DFT results

| Crystal | Space group | System | Method | Electron effective mass m* [m_e] |
|---|---|---|---|---|
| anti-Ruddlesden–Popper Ca4Bi2O | - | +4.5% biaxial strain in the (100) plane | AM05 | 0.21 |
| Mg2Cd4Se2S3Te | Cm | +5.4% shear strain between [100] and [010] | PBEsol | 0.12 |